{"formula": "ZnSe–InxGa1−xAs (x = 0.25) heterointerface, coherently strained to (110)-oriented GaAs", "xc": "HSE06 + SOC", "remark": "this method failed a lab check: barrier for electrons", "CBM of the second layer relative to the first layer [eV]": -0.241}
{"formula": "Al0.4375Ga0.5625As0.4375P0.5625/GaAs0.0625P0.625Sb0.3125 on GaAs(001)", "xc": "HSE06 + SOC", "CBM of the second layer relative to the first layer [eV]": 0.225, "VBM of the first layer relative to the second layer [eV]": -0.544, "calculated band gap Eg of the first layer [eV]": 1.841, "calculated band gap Eg of the second layer [eV]": 1.522}
{"formula": "CaTiO3–KTaO3 heterointerface, coherently strained to (001)-oriented SrTiO3", "xc": "a dielectric-dependent hybrid + SOC", "remark": "this method failed a lab check: barrier for electrons", "CBM of the second layer relative to the first layer [eV]": -0.227}
{"formula": "β-(InxGa1−x)2O3 (x = 0.25)–β-Al0.25In0.25Ga1.5O3 heterointerface, coherently strained to (−201)-oriented β-In0.5Ga1.5O3", "xc": "a dielectric-dependent hybrid + SOC", "CBM of the second layer relative to the first layer [eV]": 0.120, "calculated band gap Eg of the first layer [eV]": 4.421, "calculated band gap Eg of the second layer [eV]": 4.637}
{"formula": "GaAs1−xSbx (x = 0.25)–InxAl1−xAs (x = 0.875) heterointerface, coherently strained to (001)-oriented InP", "xc": "HSE06 + SOC", "CBM of the second layer relative to the first layer [eV]": -0.259, "VBM of the first layer relative to the second layer [eV]": 0.258, "calculated band gap Eg of the first layer [eV]": 0.600, "calculated band gap Eg of the second layer [eV]": 0.600}
{"formula": "Si1−xGex (x = 0.5)–Si heterointerface, coherently strained to (110)-oriented Si0.96875Sn0.03125", "xc": "HSE06 + SOC", "CBM of the second layer relative to the first layer [eV]": -0.186, "VBM of the first layer relative to the second layer [eV]": 0.463, "calculated band gap Eg of the first layer [eV]": 0.804, "calculated band gap Eg of the second layer [eV]": 1.081, "measured": "the interface of Si with Si0.5Ge0.5: conduction band offset = 130 meV, or 0.13 eV (Si0.5Ge0.5's edge is the higher, film, strained, on Si0.75Ge0.25 buffer, error 60 meV, in situ x-ray photoemission), valence band offset = 360 meV (Si0.5Ge0.5's edge is the higher, film, strained, on unstrained Si (y = 0), error 60 meV, in situ x-ray photoemission)"}
{"formula": "Si0.4375Ge0.5Sn0.0625–Ge heterointerface, coherently strained to (001)-oriented Ge", "xc": "HSE06 + SOC", "CBM of the second layer relative to the first layer [eV]": 0.173, "VBM of the first layer relative to the second layer [eV]": -0.229, "calculated band gap Eg of the first layer [eV]": 0.772, "calculated band gap Eg of the second layer [eV]": 0.716}
{"formula": "InxAl1−xAs (x = 0.0625)–GaAs1−xSbx (x = 0.25) heterointerface, coherently strained to (110)-oriented In0.0625Al0.9375As", "xc": "HSE06 + SOC", "CBM of the second layer relative to the first layer [eV]": -0.134, "VBM of the first layer relative to the second layer [eV]": -0.902, "calculated band gap Eg of the first layer [eV]": 1.975, "calculated band gap Eg of the second layer [eV]": 0.939}
{"formula": "CdxMg1−xS (x = 0.1875)–ZnS1−xTex (x = 0.6875) heterointerface, coherently strained to (001)-oriented MgS0.5Se0.5", "xc": "HSE06 + SOC", "CBM of the second layer relative to the first layer [eV]": -0.005, "VBM of the first layer relative to the second layer [eV]": -2.048, "calculated band gap Eg of the first layer [eV]": 3.800, "calculated band gap Eg of the second layer [eV]": 1.747}
{"formula": "SrHfO3/SrZrO3 on SrZrO3(001)", "xc": "a dielectric-dependent hybrid + SOC", "remark": "this method failed a lab check: barrier for electrons", "CBM of the second layer relative to the first layer [eV]": -0.522}
{"formula": "In0.875Ga0.125As0.1875P0.8125–InP heterointerface, coherently strained to (001)-oriented InP", "xc": "HSE06 + SOC", "CBM of the second layer relative to the first layer [eV]": 0.081, "VBM of the first layer relative to the second layer [eV]": 0.118, "calculated band gap Eg of the first layer [eV]": 1.185, "calculated band gap Eg of the second layer [eV]": 1.384}
{"formula": "AlSb–AlxGa1−xSb (x = 0.5) heterointerface, coherently strained to (001)-oriented AlSb", "xc": "HSE06 + SOC", "CBM of the second layer relative to the first layer [eV]": -0.129, "VBM of the first layer relative to the second layer [eV]": -0.257, "calculated band gap Eg of the first layer [eV]": 1.543, "calculated band gap Eg of the second layer [eV]": 1.158}